Calculated properties

Compound & Space group & Functional & Remark & Result \\
\hline
ZnGa$_{4}$Al$_{7}$ & P$\bar{3}$m1, No. 164 & r²SCAN & - & interband ε2 (0.5 eV) 243; interband ε2 (0.75 eV) 98; interband ε2 (1 eV) 53; interband ε2 (1.25 eV) 46; interband ε2 (1.5 eV) 39; interband ε2 (2 eV) 22 \\
SrAl$_{2}$Sb$_{2}$O$_{7}$ & R32, No. 155 & GW (G₀W₀@r2SCAN) & - & computed band gap 5.64 eV \\
LaRuGeSi & P2$_{1}$/m, No. 11 & r²SCAN & metallic, and in good metals electrons carry most of the heat & bulk over shear modulus 2.01; longitudinal sound speed 5.25 km/s; transverse sound speed 2.87 km/s; mean sound speed 3.20 km/s; Debye temperature 353 K; minimum lattice thermal conductivity 0.84 W/(m K) \\
Eu$_{2}$Fe(BO$_{3}$)$_{2}$ & C2/m, No. 12 & r2SCAN+U & - & site moments (Eu) 6.75 μB; site moments (Fe) -3.44 μB \\
La$_{2}$Rh$_{4}$Bi$_{3}$ & Cmce, No. 64 & r²SCAN & - & mean Bader basin volume (La) 22.1 Å³; mean Bader basin volume (Rh) 20.7 Å³; mean Bader basin volume (Bi) 23.8 Å³ \\
Fe$_{4}$GaAl$_{3}$ & Pmmm, No. 47 & r²SCAN & - & resistivity times mean free path along worst axis 45.0 ×10⁻¹⁶ Ω m² \\
Sc$_{3}$Zr$_{3}$RuTe$_{2}$ & P$\bar{6}$2m, No. 189 & r²SCAN & - & field gradient Vzz (Te) -7.29 ×10²¹ V/m²; field gradient's asymmetry (Te) 0.00 \\
C$_{14}$H$_{8}$ClCuN$_{5}$O$_{4}$ & Cc, No. 9 & r2SCAN+rVV10 & - & nearest neighbours (C–H) 1.08 Å; nearest neighbours (C–N) 1.16 Å; nearest neighbours (C–C) 1.36 Å; nearest neighbours (O–Cl) 1.45 Å; nearest neighbours (Cu–N) 1.91 Å \\
Hf$_{6}$SnC & R$\bar{3}$, No. 148 & r²SCAN & - & unscreened plasma energy of free electrons 2.45 eV; least unscreened plasma energy over polarisations 2.29 eV; lowest plasmon 16.60 eV; sunlight absorbed by an opaque piece 48 %; daylight through a 10 nm film 25 %; width of hyperbolic range 0.00 eV \\
La$_{2}$Ni$_{4}$InSb$_{3}$ & P$\bar{4}$m2, No. 115 & r²SCAN & - & states at Fermi level with spin-orbit coupling 0.49 per eV per atom \\
ZrNb$_{4}$ & C2/m, No. 12 & r²SCAN & - & absorption of a small sphere in water (400 to 700 nm) 15 μm²/μm³; absorption of a small sphere in water (700 to 1350 nm) 3.3 μm²/μm³ \\
Ca2Ge2Sb & P4/mbm & r2SCAN+rVV10 & - & unscreened plasma energy of free electrons 3.84 eV; least unscreened plasma energy over polarisations 3.63 eV; lowest plasmon 14.39 eV; plasmonic quality −ε1/ε2 at 633 nm 0.26; sunlight absorbed by an opaque piece 43 %; daylight through a 10 nm film 22 % \\
YTaSi & I4/mmm, No. 139 & r²SCAN & - & energy of formation -0.64 eV per atom \\
Tl3Sc2PaS6 & C2/m & r2SCAN+rVV10 & - & volume 24.9 Å³ per atom \\
C$_{8}$H$_{24}$Cl$_{2}$N$_{4}$ & P2$_{1}$/c, No. 14 & r2SCAN+rVV10 & - & nearest neighbours (H–N) 1.02 Å; nearest neighbours (C–H) 1.09 Å; nearest neighbours (H–Cl) 2.09 Å \\
TlMnInBr6 & P-31c & r2SCAN+U+rVV10 & - & volume 32.8 Å³ per atom \\